Calculated properties

Q: What does DD-PBE0 on HSE06 geometries give for a Ga–Ga defect pair ($\mathrm{Ga_{In}}$–$\mathrm{Ga_{In}}$) in c-In$_{2}$O$_{3}$ (charge +1, spin 1/2, on the In site with 6 O at a mean 2.18 Å and the In site with 6 O at a mean 2.19 Å, about C1 symmetry, nucleus: In with 6 O at 2.09 to 2.32 Å, 4.85 Å from the atom with the most spin)?
A: The quadrupole coupling eQVzz/h of ¹¹⁵In is -197 MHz and the net spin on the atom (in its Voronoi cell) is 0.000 electrons.

Q: What does harmonic transition-state theory on optB88-vdW//rev-vdW-DF2 give for the elementary step (CH3)2NNH2* ⟶ CH3N(CH2)NH2* + H* on a Ru(0001) surface precovered with trimethylenemethane, C(CH2)3, at 2.9 nm⁻² (1.02 nm² cell, tmm: trimethylenemethane) (remark: the same calculation in rev-vdW-DF2 missed its lab check on clean surfaces' barriers; the barrier may be too high, as the path starts above the reactants' lowest state; may be too fast, as any rise to the separated fragments isn't counted)?
A: The log10 of the forward rate constant in s⁻¹ (200 °C) is 0.7, the log10 of the forward rate constant in s⁻¹ (300 °C) is 2.7, the log10 of the forward rate constant in s⁻¹ (400 °C) is 4.2 and the log10 of the reaction probability per collision from the gas (300 °C, if the layer doesn't block it) is -10.8.

Task: estimate the PBEsol on r2SCAN geometries result for Mg on Al's site in Ni2Al3 (P-3m1) (the lowest of the inequivalent sites, rich limits set by the pure elements or spontaneous vacancies, ignoring other compounds) (remark: not checked against measurements).
Answer: solution energy (Ni-rich, Mg from bulk Mg) 0.05 eV and solution energy (Al-rich, Mg from bulk Mg) 1.09 eV

Task: estimate the r2SCAN-D4//ωB97X-D3(BJ) result for the gas-phase protolysis CrO2Cl2 + (CH3)2NNH2 → CrO2(CH3N(CH3)NH)Cl + HCl (remark: the same calculation in ωB97M-V missed its lab check on activation energies; part of the path wasn't followed, so the barrier may be higher).
Answer: activation enthalpy at 298 K (from separated reactants, singlet path) 8.8 kJ/mol

Q: What does r2SCAN meta-GGA give for interstitial F at the Σ9 (221)[1-10] symmetric tilt grain boundary in fluorite CoSi2 (one solute atom per 1.27 nm²) (remark: not checked against measurements; the two sides sheared, so it depends on the coverage; the fracture surfaces are metastable)?
A: The Rice-Wang change in the work of separation per solute atom (negative if embrittling) (solute left where the cleavage finds it) is -3.28 eV, the change in the work of separation per area (solute left where the cleavage finds it) is -0.41 J/m² and the free-surface segregation energy from its most stable form, which pushes one Co off its site into an interstice, in bulk CoSi2 (negative if bound) (solute left where the cleavage finds it) is -3.65 eV.

Task: estimate the r2SCAN on HSE06 geometries result for a Li–Ga defect pair ($\mathrm{Li_{Mg}}$–$\mathrm{Ga_{Mg}}$) in rock salt MgO (charge -1, spin 1/2, about C2v symmetry, nucleus: O with 5 Mg at 2.02 to 2.10 Å, 2.34 Å from the atom with the most spin, mean of 2 alike) (remark: this charge is never the stable one).
Answer: quadrupole coupling eQVzz/h of ¹⁷O -0.34 MHz and net spin on the atom (in its Voronoi cell) 0.082 electrons

Q: What does harmonic transition-state theory on RPBE//rev-vdW-DF2 give for the reaction Ti(N(CH3)2)2Cl2* → Ti(N(CH3)2)2Cl* + Cl* on Si-terminated C49-TiSi2(021) (axes a < c < b) (remark: no saddle, as the path falls straight to the products; the reactant is unbound in this method, so this means little)?
A: The log10 of the forward rate constant in s⁻¹ (200 °C) is 9.3, the log10 of the forward rate constant in s⁻¹ (300 °C) is 9.8 and the log10 of the forward rate constant in s⁻¹ (400 °C) is 10.2.

Task: estimate the harmonic transition-state theory on RPBE//rev-vdW-DF2 result for the reaction CH$_{3}$CH$_{2}$OH* → CH$_{3}$CH$_{2}$O* + H* on Mo(110) with 1.1 toluene per nm² preadsorbed (1.75 nm² cell).
Answer: log10 of the forward rate constant in s⁻¹ (200 °C) 10.9, log10 of the forward rate constant in s⁻¹ (300 °C) 11.3, log10 of the forward rate constant in s⁻¹ (400 °C) 11.5 and log10 of the backward rate constant in s⁻¹ (300 °C, per site at unit coverages) -0.7

Task: estimate the HISS result for an N dangling bond (backed by two Si) with added CH3 near the interface of nitrided SiO2 on Si(001) (2.0 Å into the amorphous SiO2 from interface 2) (remark: one site in one model; the site was built around H, so may be tight; a lower structure may be missing; not checked against measurements).
Answer: passivation reaction energy (negative if exothermic) exchanging atoms with graphite and H2 molecules (Fermi level at mid-gap of Si) -1.07 eV and passivation reaction energy (negative if exothermic) from CH4, releasing 1/2 H2 (Fermi level at mid-gap of Si) 0.38 eV

Task: estimate the r2SCAN on HSE06 geometries result for Te incorporated on the O sublattice ($\mathrm{Te_{O}}$) in monoclinic HfO$_{2}$ (charge -1, spin 1/2, on the O site with 3 Hf at a mean 2.08 Å, about C1 symmetry, nucleus: Hf with 7 O at 2.04 to 2.28 Å, 3.03 Å from the atom with the most spin) (remark: hardly checked against measurements for such a metal; the orbital term is left out, and may be large; the isotropic part lacks core polarization).
Answer: isotropic ¹⁷⁷Hf hyperfine coupling a -27.8 MHz and axial ¹⁷⁷Hf hyperfine coupling b (A∥ = a + 2b) 5.42 MHz

Q: What does r2SCAN meta-GGA give for tin-doped AlP (F-43m) with a dopant concentration of 7.6×10²⁰ atoms/cm³ (3.12% of the aluminum replaced) (periodic array of neutral dopants, at the undoped r2SCAN lattice, no spin-orbit coupling) (remark: not checked against measurements)?
A: The Fermi level above the conduction band edge (undoped host with as many electrons in rigid bands) is 0.352 eV and the density of states at the Fermi level (undoped host with as many electrons in rigid bands) is 3.8e+21 per eV per cm³.

Task: estimate the binary-encounter-Bethe (BEB) theory on G0W0 levels//ωB97X-D3(BJ) result for gaseous SnHI2 (name: hydridodiiodotin) (remark: not checked against measurements).
Answer: total electron-impact ionization cross section at 10 eV 0.295 Å², total electron-impact ionization cross section at 12 eV 2.19 Å², total electron-impact ionization cross section at 15 eV 5.53 Å², total electron-impact ionization cross section at 20 eV 9.71 Å², total electron-impact ionization cross section at 30 eV 14.2 Å² and total electron-impact ionization cross section at 50 eV 16.2 Å²

Task: estimate the r2SCAN+rVV10 result for one V atom on free-standing graphene with a six-atom hole (one ring) whose 6 rim atoms each carry one F (remark: not checked against measurements; leaving the opening costs more; a lower state that displaces an atom of the sheet isn't counted).
Answer: barrier to pass through the sheet from its deepest site 0.66 eV

Q: What does RPBE//rev-vdW-DF2 give for TiCl4 adsorbed on Al-terminated γ-TiAl(110) precovered with 17.5 Al per nm² (1.37 nm² cell) (remark: the same calculation in rev-vdW-DF2 missed its lab check on clean surfaces)?
A: The adsorption energy (negative if bound) is 0.23 eV and the change in adsorption energy from the clean surface (positive if weaker) is 1.50 eV.

Task: estimate the ωB97X-D3(BJ) result for gaseous PdF(acac)⁻ (doublet, anion of: (acetylacetonato)fluoropalladium).
Answer: zero-point energy 3.081 eV

Q: What does LAK on r2SCAN geometries give for an O atom (bonded to 2 In and 1 Ga; 3.89 Å from the defect) at interstitial H (charge +1; as a hydroxyl; nearest metals Zn at 2.3 Å, In at 2.6 Å, Ga at 2.8 Å, Zn at 2.9 Å and Ga at 2.9 Å) in amorphous 1:3:2 indium-gallium-zinc oxide (remark: such values missed their lab check; a learned potential made the glass; includes a lasting rearrangement of the glass)?
A: The quadrupole coupling C_Q of ¹⁷O is 5.08 MHz.